## Al6NbTi5(001) surface (Immm, #71), 5.9 Å film
DFT-PBEsol results
density of states within about 0.2 eV of the Fermi energy: 1.026 states/eV per atom